According to PBEsol, quasi-harmonic to first order, LaRhSb in Pnma has an average linear thermal expansion coefficient at 300 K (PBEsol) of 12.0 ×10⁻⁶ K⁻¹, a mean linear CTE (300–1000 K, PBEsol) of 12.3 ×10⁻⁶ K⁻¹, a mode-averaged Grüneisen parameter at 300 K calculated with the PBEsol functional of 2.05 and a PBEsol thermal pressure coefficient at 300 K of 3.71 MPa/K.
According to PBEsol, quasi-harmonic to first order, CaMgTl₂ in Fm-3m has an average linear thermal expansion coefficient at 300 K (PBEsol) of 24.1 ×10⁻⁶ K⁻¹, a mode-averaged Grüneisen parameter at 300 K calculated with the PBEsol functional of 1.75 and a PBEsol thermal pressure coefficient at 300 K of 2.79 MPa/K.
According to PBEsol, quasi-harmonic to first order, Sr4LaRh6P6 in Im-3m has an average linear thermal expansion coefficient at 300 K (PBEsol) of 10.4 ×10⁻⁶ K⁻¹, a mean linear CTE (300–1000 K, PBEsol) of 10.9 ×10⁻⁶ K⁻¹, a mode-averaged Grüneisen parameter at 300 K calculated with the PBEsol functional of 1.69 and a PBEsol thermal pressure coefficient at 300 K of 3.58 MPa/K.
At the PBEsol, quasi-harmonic to first order level, LiSmHoAl in F-43m shows an average linear thermal expansion coefficient at 300 K (PBEsol) of 11.3 ×10⁻⁶ K⁻¹, a mean linear CTE (300–1000 K, PBEsol) of 11.9 ×10⁻⁶ K⁻¹ and a mode-averaged Grüneisen parameter at 300 K calculated with the PBEsol functional of 1.00.
At the PBEsol, quasi-harmonic to first order level, KW₂O₆ in Fm-3m shows an average linear thermal expansion coefficient at 300 K (PBEsol) of 4.0 ×10⁻⁶ K⁻¹, a mean linear CTE (300–1000 K, PBEsol) of 5.2 ×10⁻⁶ K⁻¹, a mode-averaged Grüneisen parameter at 300 K calculated with the PBEsol functional of 1.10 and a PBEsol thermal pressure coefficient at 300 K of 2.73 MPa/K.
At the PBEsol, quasi-harmonic to first order level, CaCu₂Si₂ in I4/mmm shows an average linear thermal expansion coefficient at 300 K (PBEsol) of 13.3 ×10⁻⁶ K⁻¹, a mean linear CTE (300–1000 K, PBEsol) of 14.3 ×10⁻⁶ K⁻¹, a mode-averaged Grüneisen parameter at 300 K calculated with the PBEsol functional of 1.66 and a PBEsol thermal pressure coefficient at 300 K of 3.96 MPa/K.
At the PBEsol, quasi-harmonic to first order level, ErZn2Ga2 in I4/mmm shows an average linear thermal expansion coefficient at 300 K (PBEsol) of 15.8 ×10⁻⁶ K⁻¹, a mean linear CTE (300–1000 K, PBEsol) of 16.3 ×10⁻⁶ K⁻¹, a mode-averaged Grüneisen parameter at 300 K calculated with the PBEsol functional of 1.83 and a PBEsol thermal pressure coefficient at 300 K of 4.21 MPa/K.
According to PBEsol, quasi-harmonic to first order, CaPbSn in Cmcm has an average linear thermal expansion coefficient at 300 K (PBEsol) of 22.3 ×10⁻⁶ K⁻¹, a mode-averaged Grüneisen parameter at 300 K calculated with the PBEsol functional of 1.86 and a PBEsol thermal pressure coefficient at 300 K of 2.73 MPa/K.
In experiments on AuZn (Pm-3m), the linear thermal expansion coefficient is 16.4 10⁻⁶/K (293 K). According to PBEsol, quasi-harmonic to first order, B2 AuZn in Pm-3m has an average linear thermal expansion coefficient at 300 K (PBEsol) of 23.4 ×10⁻⁶ K⁻¹, a mode-averaged Grüneisen parameter at 300 K calculated with the PBEsol functional of 3.70 and a PBEsol thermal pressure coefficient at 300 K of 9.81 MPa/K.
According to PBEsol, quasi-harmonic to first order, SrB₂C₆ in Fmm2 has an average linear thermal expansion coefficient at 300 K (PBEsol) of 3.3 ×10⁻⁶ K⁻¹, a mean linear CTE (300–1000 K, PBEsol) of 4.7 ×10⁻⁶ K⁻¹, a mode-averaged Grüneisen parameter at 300 K calculated with the PBEsol functional of 0.61 and a PBEsol thermal pressure coefficient at 300 K of 0.92 MPa/K.
According to PBEsol, quasi-harmonic to first order, Cu₂HgIn₃ in Pmma has an average linear thermal expansion coefficient at 300 K (PBEsol) of 19.7 ×10⁻⁶ K⁻¹, a mode-averaged Grüneisen parameter at 300 K calculated with the PBEsol functional of 2.07 and a PBEsol thermal pressure coefficient at 300 K of 4.16 MPa/K.
According to PBEsol, quasi-harmonic to first order, LuNiCd₇ in Cmcm has an average linear thermal expansion coefficient at 300 K (PBEsol) of 21.8 ×10⁻⁶ K⁻¹, a mode-averaged Grüneisen parameter at 300 K calculated with the PBEsol functional of 2.29 and a PBEsol thermal pressure coefficient at 300 K of 4.76 MPa/K.
In the lab, AgCd (cubic, Pm-3m) shows a linear thermal expansion coefficient of 20 10⁻⁶/K (298 K). At the PBEsol, quasi-harmonic to first order level, AgCd in Pnma shows an average linear thermal expansion coefficient at 300 K (PBEsol) of 21.6 ×10⁻⁶ K⁻¹ and a mode-averaged Grüneisen parameter at 300 K calculated with the PBEsol functional of 2.65.
According to PBEsol, quasi-harmonic to first order, Y3Ni3C2 in P-4m2 has an average linear thermal expansion coefficient at 300 K (PBEsol) of 8.5 ×10⁻⁶ K⁻¹, a mean linear CTE (300–1000 K, PBEsol) of 9.5 ×10⁻⁶ K⁻¹, a mode-averaged Grüneisen parameter at 300 K calculated with the PBEsol functional of 1.35 and a PBEsol thermal pressure coefficient at 300 K of 2.99 MPa/K.
At the PBEsol, quasi-harmonic to first order level, YbCuAs in P6₃/mmc shows an average linear thermal expansion coefficient at 300 K (PBEsol) of 14.7 ×10⁻⁶ K⁻¹, a mean linear CTE (300–1000 K, PBEsol) of 15.5 ×10⁻⁶ K⁻¹, a mode-averaged Grüneisen parameter at 300 K calculated with the PBEsol functional of 1.43 and a PBEsol thermal pressure coefficient at 300 K of 3.15 MPa/K.
According to PBEsol, quasi-harmonic to first order, W2Mo in P-3m1 has an average linear thermal expansion coefficient at 300 K (PBEsol) of 4.6 ×10⁻⁶ K⁻¹, a mean linear CTE (300–1000 K, PBEsol) of 4.8 ×10⁻⁶ K⁻¹ and a mode-averaged Grüneisen parameter at 300 K calculated with the PBEsol functional of 1.66.
At the PBEsol, quasi-harmonic to first order level, MoAl₅ in P6₃22 shows an average linear thermal expansion coefficient at 300 K (PBEsol) of 10.7 ×10⁻⁶ K⁻¹, a mean linear CTE (300–1000 K, PBEsol) of 11.7 ×10⁻⁶ K⁻¹, a mode-averaged Grüneisen parameter at 300 K calculated with the PBEsol functional of 1.64 and a PBEsol thermal pressure coefficient at 300 K of 3.95 MPa/K.
At the PBEsol, quasi-harmonic to first order level, ThS₂ in Fm-3m shows an average linear thermal expansion coefficient at 300 K (PBEsol) of 9.2 ×10⁻⁶ K⁻¹, a mean linear CTE (300–1000 K, PBEsol) of 9.7 ×10⁻⁶ K⁻¹ and a mode-averaged Grüneisen parameter at 300 K calculated with the PBEsol functional of 1.63.
At the PBEsol, quasi-harmonic to first order level, HgInSbTe in Pmm2 shows an average linear thermal expansion coefficient at 300 K (PBEsol) of 6.5 ×10⁻⁶ K⁻¹, a mean linear CTE (300–1000 K, PBEsol) of 6.8 ×10⁻⁶ K⁻¹, a mode-averaged Grüneisen parameter at 300 K calculated with the PBEsol functional of 0.67 and a PBEsol thermal pressure coefficient at 300 K of 0.77 MPa/K.
According to PBEsol, quasi-harmonic to first order, LuUC₂ in R-3m has an average linear thermal expansion coefficient at 300 K (PBEsol) of 5.2 ×10⁻⁶ K⁻¹, a mean linear CTE (300–1000 K, PBEsol) of 5.9 ×10⁻⁶ K⁻¹, a mode-averaged Grüneisen parameter at 300 K calculated with the PBEsol functional of 1.08 and a PBEsol thermal pressure coefficient at 300 K of 2.70 MPa/K.
When NbB2 (P6/mmm) is measured, the linear thermal expansion coefficient is 8 10⁻⁶/K. At the PBEsol, quasi-harmonic to first order level, NbB₂ in R-3m shows an average linear thermal expansion coefficient at 300 K (PBEsol) of 4.5 ×10⁻⁶ K⁻¹, a mean linear CTE (300–1000 K, PBEsol) of 6.1 ×10⁻⁶ K⁻¹ and a mode-averaged Grüneisen parameter at 300 K calculated with the PBEsol functional of 1.34.
According to PBEsol, quasi-harmonic to first order, YNiC in P4₂/mmc has an average linear thermal expansion coefficient at 300 K (PBEsol) of 6.1 ×10⁻⁶ K⁻¹, a mean linear CTE (300–1000 K, PBEsol) of 7.2 ×10⁻⁶ K⁻¹, a mode-averaged Grüneisen parameter at 300 K calculated with the PBEsol functional of 1.13 and a PBEsol thermal pressure coefficient at 300 K of 2.55 MPa/K.
At the PBEsol, quasi-harmonic to first order level, LiZn2 in Cmmm shows an average linear thermal expansion coefficient at 300 K (PBEsol) of 28.4 ×10⁻⁶ K⁻¹ and a mode-averaged Grüneisen parameter at 300 K calculated with the PBEsol functional of 1.71.
At the PBEsol, quasi-harmonic to first order level, TcSiP in C2/m shows an average linear thermal expansion coefficient at 300 K (PBEsol) of 5.8 ×10⁻⁶ K⁻¹, a mean linear CTE (300–1000 K, PBEsol) of 6.6 ×10⁻⁶ K⁻¹ and a mode-averaged Grüneisen parameter at 300 K calculated with the PBEsol functional of 1.39.
According to PBEsol, quasi-harmonic to first order, Ca₃Ag₃Sb₂P in P-62m has an average linear thermal expansion coefficient at 300 K (PBEsol) of 19.2 ×10⁻⁶ K⁻¹ and a mode-averaged Grüneisen parameter at 300 K calculated with the PBEsol functional of 2.00.
At the PBEsol, quasi-harmonic to first order level, NaHfZr₂N₄ in Cmmm shows an average linear thermal expansion coefficient at 300 K (PBEsol) of 8.5 ×10⁻⁶ K⁻¹, a mean linear CTE (300–1000 K, PBEsol) of 9.7 ×10⁻⁶ K⁻¹, a mode-averaged Grüneisen parameter at 300 K calculated with the PBEsol functional of 1.90 and a PBEsol thermal pressure coefficient at 300 K of 5.24 MPa/K.
At the PBEsol, quasi-harmonic to first order level, beta′-AgZn in Pm-3m shows an average linear thermal expansion coefficient at 300 K (PBEsol) of 21.8 ×10⁻⁶ K⁻¹ and a mode-averaged Grüneisen parameter at 300 K calculated with the PBEsol functional of 2.76.
According to PBEsol, quasi-harmonic to first order, Dy₂Pt₄Ga₃ in Cmce has an average linear thermal expansion coefficient at 300 K (PBEsol) of 11.4 ×10⁻⁶ K⁻¹, a mean linear CTE (300–1000 K, PBEsol) of 11.7 ×10⁻⁶ K⁻¹, a mode-averaged Grüneisen parameter at 300 K calculated with the PBEsol functional of 2.22 and a PBEsol thermal pressure coefficient at 300 K of 5.16 MPa/K.
At the PBEsol, quasi-harmonic to first order level, PrRe₂B₂ in Fddd shows an average linear thermal expansion coefficient at 300 K (PBEsol) of 5.0 ×10⁻⁶ K⁻¹, a mean linear CTE (300–1000 K, PBEsol) of 6.0 ×10⁻⁶ K⁻¹ and a mode-averaged Grüneisen parameter at 300 K calculated with the PBEsol functional of 1.29.
According to PBEsol, quasi-harmonic to first order, PdP₃ in Im-3 has an average linear thermal expansion coefficient at 300 K (PBEsol) of 7.9 ×10⁻⁶ K⁻¹, a mean linear CTE (300–1000 K, PBEsol) of 8.9 ×10⁻⁶ K⁻¹, a mode-averaged Grüneisen parameter at 300 K calculated with the PBEsol functional of 1.33 and a PBEsol thermal pressure coefficient at 300 K of 2.87 MPa/K.
According to PBEsol, quasi-harmonic to first order, DyCu2In in Fm-3m has an average linear thermal expansion coefficient at 300 K (PBEsol) of 16.1 ×10⁻⁶ K⁻¹, a mean linear CTE (300–1000 K, PBEsol) of 16.4 ×10⁻⁶ K⁻¹, a mode-averaged Grüneisen parameter at 300 K calculated with the PBEsol functional of 2.02 and a PBEsol thermal pressure coefficient at 300 K of 4.73 MPa/K.
At the PBEsol, quasi-harmonic to first order level, AuAl₈ in Cmmm shows an average linear thermal expansion coefficient at 300 K (PBEsol) of 17.6 ×10⁻⁶ K⁻¹, a mean linear CTE (300–1000 K, PBEsol) of 18.7 ×10⁻⁶ K⁻¹, a mode-averaged Grüneisen parameter at 300 K calculated with the PBEsol functional of 2.00 and a PBEsol thermal pressure coefficient at 300 K of 4.49 MPa/K.